DFT results

Task: estimate the CCSD(T)//ωB97X-D3(BJ) result for the gas-phase ion-pair dissociation e⁻ + MoO<sub>2</sub>(NH<sub>2</sub>)<sub>2</sub> → MoO(NH<sub>2</sub>)<sub>2</sub>⁺ + O⁻ + e⁻ (remark: not checked against measurements; some of this molecule's thresholds have a large triples correction).
Answer: minimum energy thermochemically required for the reaction at 0 K 12.35 eV

Q: What does HSE06 ΔSCF on r2SCAN geometries give for Sb on Si's site next to interstitial O in diamond cubic Si [Fd-3m] (charge +1, atom: Si with 1 O at 1.60 Å, 2 Si at 2.31 Å and 1 Sb at 2.55 Å, 1.6 Å from the defect) (remark: such values missed their lab check; one k-point can split like atoms by about 0.3 eV; the frozen core may make Si's shifts 10 to 20% too large)?
A: The ΔE<sub>B</sub>(Si 2p) relative to the perfect crystal is 1.20 eV.

Task: estimate the optB88-vdW//rev-vdW-DF2 result for the elementary step NH<sub>2</sub>* + * → NH* + H* on Co(0001) (remark: not checked against measurements).
Answer: reaction energy E<sub>rxn</sub>, non-interacting separate adsorbates -0.42 eV

Q: What does r2SCAN + Landauer transport give for the Σ17 (410)[001] symmetric tilt grain boundary in bcc Nb (remark: this method missed its lab check; may depend on the cell's size)?
A: The AR is 0.537 fΩ m², the ⟨R⟩, average electron reflection probability is 50.9 % and the area-normalized Landauer conductance is 0.9479 ×10¹⁵ S/m².

Q: What does ωB97M-V/SMD//B3LYP-D4 give for the first intermediate in the cleavage of the Ge–Si bond of the SiGe cluster model GeH(OH)<sub>2</sub>-SiH<sub>3</sub> by HF in aqueous solution (3 further explicit waters, etchant at 1 mol/L, associative path; at this point: adduct)?
A: The Wiberg bond index of the Ge–Si bond to the leaving group is 0.94, the IAO partial charge of the central Ge is 1.00 e, the IAO partial charge of the leaving silicon atom is 0.43 e and the WBI of the newly formed Ge–F bond is 0.30.

Q: What does HISS give for O-vacancy defect near the interface of an amorphous SiO<sub>2</sub> film on amorphous InGaZnO<sub>4</sub> (model #2) (5.7 Å into the amorphous SiO2 from interface 1) (remark: one site in one model; the same calculation in HSE06 missed its lab check)?
A: The trap energy E<sub>T</sub> − E<sub>V</sub> for the +2/0 transition, with respect to the a-InGaZnO<sub>4</sub> valence band is 2.10 eV.

Task: estimate the HSE06 on r2SCAN geometries result for an O atom (bonded to 1 Ga and 2 Zn at 1.83 to 1.93 Å) in amorphous oxide of Ga and Zn in the atomic ratio 1:1 (defect-free, quenched sample 2) (remark: such values missed their lab check; a learned potential made the glass).
Answer: ¹⁷O quadrupole coupling constant (C_Q) 5.20 MHz

Q: What does r2SCAN+rVV10 give for a freestanding (101)-oriented nonpolar Pbcn Hf<sub>0.5</sub>Zr<sub>0.5</sub>O<sub>2</sub> thin film with a thickness of 3 cation layers (indexed on a 4.9 × 5.7 × 5.2 Å cell, Hf and Zr in alternate planes, bare) (remark: not checked against measurements; the film left that phase as it relaxed, and what it became depends on the search)?
A: The average Bader charge per cation in cation layer 1 from the higher-E<sub>vac</sub> surface is 2.62 e, the average Bader charge per cation in cation layer 2 from the higher-E<sub>vac</sub> surface is 2.63 e and the average Bader charge per cation in cation layer 3 from the higher-E<sub>vac</sub> surface is 2.58 e.

Q: What does r2SCAN + a Boltzmann size-effect model give for intermetallic LaPt [Cmcm, No. 63] ((111) top surface, current along [1-10], single crystal with fully diffuse surfaces) (remark: not checked against measurements; its bulk resistivity comes from a calculation that missed its lab check)?
A: The 295 K resistivity of a square nanowire, 5 nm × 5 nm cross-section is 58.8 micro-ohm cm, the 295 K resistivity of a square nanowire, 10 nm × 10 nm cross-section is 41.0 micro-ohm cm and the 295 K resistivity of a square nanowire, 20 nm × 20 nm cross-section is 32.2 micro-ohm cm.

Task: estimate the r²SCAN result for a Zn atom (bonded to 3 O; 3.90 Å from the defect) at an O vacancy (charge +2; the missing O was bonded to 4 Zn; nearest metals Zn at 2.3 Å, Zn at 2.7 Å, Zn at 2.8 Å, Zn at 3.4 Å and Zn at 3.7 Å) in amorphous oxide of Ga and Zn in the atomic ratio 1:5 (remark: not checked against measurements; a learned potential made the glass; without the cell's charged background, about 0.2 eV higher per unit of positive charge; with the core hole its sign may differ).
Answer: Zn 1s binding energy shift in the initial-state approximation, relative to the Zn mean in the pristine film 0.03 eV and initial-state chemical shift of the Zn 1s XPS binding energy from the same atom's defect-free value -0.52 eV

Task: estimate the HSE06 + Boltzmann transport with a constant mean free path result for D019 MoRh<sub>3</sub> [P6<sub>3</sub>/mmc, No. 194] (r2SCAN structure) (remark: the same calculation in r2SCAN missed its lab check).
Answer: ordinary Hall coefficient R<sub>0</sub> at 295 K in a weak field parallel to a (negative for electron-like carriers) 0.337 ×10⁻¹⁰ m³/C, low-field ordinary Hall coeff. (295 K, B ∥ c, n-type negative) 2.09 ×10⁻¹⁰ m³/C and low-field ordinary Hall constant at 295 K, averaged over field directions (positive if hole-like) 0.923 ×10⁻¹⁰ m³/C

Q: What does r2SCAN-D4//PBE0-D3(BJ) give for the gas-phase reaction Co(acac)(C2H4)2 + NH3 → Co(NH2)(C2H4)2 + Hacac (acac: acetylacetonato) (remark: not checked against measurements; a ground state's spin is unsure)?
A: The ΔrH(298 K) is 115.6 kJ mol⁻¹.

Q: What does TASK on r2SCAN+rVV10 geometries give for 2H-MoSe<sub>2</sub> (space group P63/mmc) doped with 2.0×10²¹ cm⁻³ chlorine occupying 6.25% of the selenium sites (bulk layered crystal, periodic array of neutral dopants, at the undoped r2SCAN+rVV10 lattice, no spin-orbit coupling) (remark: not checked against measurements; its carriers are neither clearly free nor bound)?
A: The total magnetization per dopant atom is 0.98 μ_B, the spin magnetic moment at the Cl site is 0.04 μ_B and the magnetic moment on the atoms neighboring Cl is 1.26 μ_B.

Q: What does r2SCAN+rVV10 give for a 5-layer stack of WS2 in AbA BcB CbC BaB AbA stacking (sites lettered from the bottom, anions in capitals) (remark: not checked against measurements)?
A: The interlayer binding energy per interface is 22.52 meV/Å², the potential step (top vacuum minus bottom vacuum) is -109.6 mV and the perpendicular 2D polarization P<sub>⊥</sub> (positive from bottom to top) is -0.970 pC/m.

Q: What does DLPNO-CCSD(T)/CBS//B3LYP-D4 plus ωB97M-V/SMD solvation give for the reaction HF + Sn(OH)<sub>3</sub>(OIn(OH)<sub>2</sub>(H<sub>2</sub>O)) → In(OH)<sub>3</sub>(H<sub>2</sub>O) + SnF(OH)<sub>3</sub> in aqueous solution (undissociated molecules at 1 mol/L in pure water, no explicit solvent) (remark: checked against only a few measurements; the continuum hydrates HF too weakly)?
A: The ΔG<sub>rxn</sub> at 25 °C is -18.6 kJ mol⁻¹.

Q: What does scalar-relativistic r2SCAN give for an isolated Be⁰–Pb⁰ atom pair (lowest electronic state found, head-on collision, by centre-of-mass energy) (remark: not checked against measurements; lacks spin-orbit coupling, which matters here)?
A: The minimum interatomic separation R<sub>min</sub> in a collision at 1 eV is 1.790 angstrom, the minimum interatomic separation R<sub>min</sub> in a collision at 3 eV is 1.654 angstrom, the minimum interatomic separation R<sub>min</sub> in a collision at 10 eV is 1.414 angstrom, the minimum interatomic separation R<sub>min</sub> in a collision at 30 eV is 1.136 angstrom and the minimum interatomic separation R<sub>min</sub> in a collision at 100 eV is 0.849 angstrom.

Task: estimate the r²SCAN result for the nonpolar orthorhombic Pbcn polymorph of Hf<sub>0.5</sub>Zr<sub>0.5</sub>O<sub>2</sub> at cation fractions of 12.5% Lu and 12.5% Ta (stress-free, one quasi-random Hf12Zr12Lu4Ta4O64 cell) (remark: not checked against measurements).
Answer: energy relative to the polar orthorhombic Pca2_1 phase 20.4 meV per formula unit

Q: What does r²SCAN give for an O atom (neighbours Ga at 1.91 Å (which has 4 O), In at 2.20 Å (4 O), In at 2.22 Å (6 O), In at 2.25 Å (5 O); 2.92 Å from the defect) at an O vacancy holding two H (charge 0; as two H on metals; the missing O was bonded to 3 Ga; nearest metals Ga at 1.6 Å, Ga at 2.1 Å, Ga at 2.8 Å, Ga at 2.9 Å and Zn at 3.3 Å) in a-InGaZnO<sub>4</sub> (cooling rate 3 K/ps) (remark: not checked against measurements; a learned potential made the glass; includes a lasting rearrangement of the glass; with the core hole its sign may differ)?
A: The O 1s binding energy shift in the initial-state approximation, relative to the O mean in the pristine film is 0.41 eV and the initial-state chemical shift of the O 1s XPS binding energy from the same atom's defect-free value is -0.46 eV.

Task: estimate the LDA result for rutile-type TiO<sub>2</sub> with 2 substitutional Al on the Ti sublattice and 1 vacancy on the O sublattice per 16-formula-unit cell (lowest arrangement found, (101) film at +2% biaxial strain, space group P1) (remark: not checked against measurements; the rutile cell can't hold a distortion that may lower it; for one orientation of the dopants).
Answer: total-energy difference (strained minus stress-free cell) 25.2 meV per formula unit and average in-plane stress (tensile positive) 6.3 GPa

Q: What does r2SCAN+rVV10 give for the (10-10) surface of wurtzite (P63mc) AlN (with water at a chemical potential of -1.5 eV from a free molecule's energy at 0 K, lowest termination found) (remark: this method missed its lab check)?
A: The surface energy is 0.56 J/m².

Task: estimate the LAK + Landauer transport result for the hcp Ru (11-21)[1-100] symmetrical tilt grain boundary containing Ta (substituting for Ru, 4.77 solute atoms per nm²) (remark: the same calculation in r2SCAN missed its lab check on pure metals' clean boundaries; may not be converged).
Answer: solute contribution to the specific grain boundary resistance 0.231 fΩ m², AR 0.628 fΩ m², ⟨R⟩, average electron reflection probability 49.7 % and area-normalized Landauer conductance 0.7913 ×10¹⁵ S/m²

Task: estimate the r²SCAN result for an In atom (bonded to 6 O; 2.72 Å from the defect) at interstitial H (charge -1; as a hydroxyl; nearest metals Zn at 2.6 Å, In at 2.7 Å, In at 2.8 Å, Zn at 2.9 Å and Zn at 2.9 Å) in amorphous oxide of In and Zn in the atomic ratio 1:3 (remark: not checked against measurements; a learned potential made the glass; it may ionize in a larger cell; metals trap two of the electrons, and in HSE06 such forms are almost never as stable as charge +1; without the cell's charged background, about 0.2 eV higher per unit of positive charge; with the core hole its sign may differ).
Answer: In 1s binding energy shift in the initial-state approximation, relative to the In mean in the pristine film -0.30 eV and initial-state chemical shift of the In 1s XPS binding energy from the same atom's defect-free value 0.09 eV

Q: What does a collision-limit estimate on ωB97M-V//PBE0-D3(BJ) give for the gas-phase reaction BMe2(CF3) → BMe(CF3) + Me (remark: not checked against measurements)?
A: The upper limit of log10 k∞ (k∞ in s⁻¹) at 200 °C is -32.4, the upper limit of log10 k∞ (k∞ in s⁻¹) at 300 °C is -23.5 and the upper limit of log10 k∞ (k∞ in s⁻¹) at 400 °C is -17.2.

Task: estimate the r2SCAN+rVV10 on rescaled rev-vdW-DF2 geometries result for N absorbed interstitially just under the (110) surface of Rh (1.6 N atoms/nm², most stable site 2.15 to 4.3 Å deep) (remark: the same calculation in rev-vdW-DF2 missed its lab check on pure metals).
Answer: absorption energy of N relative to NH<sub>3</sub>(g) − 3/2 H<sub>2</sub>(g) (negative = exothermic) 2.72 eV and energy with respect to surface-adsorbed N 2.04 eV

Q: What does RPBE//rev-vdW-DF2 give for adsorbed Ni(CO)<sub>4</sub> on Ni/Si-terminated NiSi(111) (remark: the same calculation in rev-vdW-DF2 missed its lab check; some starts fell apart, so it may be short-lived)?
A: The adsorption energy (negative values indicate binding) is 0.50 eV and the E<sub>f</sub> (vs. Ni(s), CH<sub>4</sub>(g), H<sub>2</sub>O(g), H<sub>2</sub>(g)) is 8.72 eV.

Task: estimate the PBE0-D3(BJ)//ωB97X-D3(BJ) result for the gas-phase reaction Al(CH3)3 + Si(NH2)4 → Al(CH3)2(NH2) + Si(CH3)(NH2)3 (second reactant: a molecular model of an amino group; surface modeled: silicon nitride) (remark: not checked against measurements).
Answer: reaction enthalpy ΔH<sub>r</sub> (298 K) -29.5 kJ mol⁻¹

Task: estimate the DD-PBE0 on HSE06 geometries result for Sn on Zn's site next to a vacancy of Zn in wurtzite ZnO [P63mc] (charge +1, spin 1/2, about C1 symmetry, nucleus: Sn with 5 O at 1.92 to 2.28 Å, part of the defect, 4.41 Å from the atom with the most spin).
Answer: spin density integrated over the atom's Voronoi cell 0.000 electrons

Task: estimate the r²SCAN result for heavily F-doped ZnO (P6₃mc) at a doping level of 8.8×10²⁰ cm⁻³ (2.08% of O replaced) (periodic array of neutral dopants, at the undoped r2SCAN lattice, no spin-orbit coupling) (remark: not checked against measurements).
Answer: penetration of the Fermi level into the conduction band 1.052 eV

Task: estimate the r²SCAN result for a Zn atom (bonded to 4 O; to 3 O without the defect; 2.39 Å from the defect) at interstitial H (charge +1; as a hydroxyl; nearest metals Zn at 2.4 Å, In at 2.4 Å, Zn at 2.6 Å, Ga at 2.7 Å and Zn at 2.9 Å) in amorphous In-Ga-Zn oxide (In:Ga:Zn = 2:2:1) (remark: such values missed their lab check; a learned potential made the glass).
Answer: C_Q (e²qQ/h) of ⁶⁷Zn 23.0 MHz and EFG tensor asymmetry 0.49

Q: What does rev-vdW-DF2 give for the reaction HCl* → Cl* + H* on Si-terminated tetragonal MoSi2(112) precovered with 3.2 Cl per nm² (1.24 nm² cell)?
A: The Cl-H bond length in the transition state (breaking bond) is 1.48 angstrom, the imaginary frequency of the transition state (magnitude, rigid slab) is 723 cm^-1, the net Bader charge of the adsorbate at the transition state is -0.19 e and the ΔZPE‡ (forward) is -0.11 eV.

Q: What does optB88-vdW//r2SCAN+rVV10 give for the reaction BuPO3H2 → PC4H10O3* + H* (BuPO3H2 = butylphosphonic acid) on amorphous Ta2O5 with 4.7 OH per nm² (1.27 nm² cell) (remark: not checked against measurements; one patch of a glass that a learned potential made; the slab has a lower form)?
A: The reaction energy from the separated reactants to the adsorbed products, with the surface annealed is -2.60 eV.

Task: estimate the r²SCAN result for a Cr-for-Ga substitution (CrGa) in beta-gallium(III) oxide [C2/m, No. 12] (in its lowest form at each charge) (remark: not checked against measurements).
Answer: relaxation volume ΔV<sub>rel</sub> of the +1 charge state, Fermi energy at the valence band edge -2.0 Å^3 and relaxation volume in charge state +1 with the Fermi level at the conduction band minimum 5.2 Å^3